When a neutral Br vacancy in CsMnBr3 (P63/mmc) (30-atom cell) is calculated with r²SCAN+rVV10 (remark: not the ground state), the total spin magnetic moment of the cell is 29 μB and the maximum site-projected spin moment is 4.490 μB.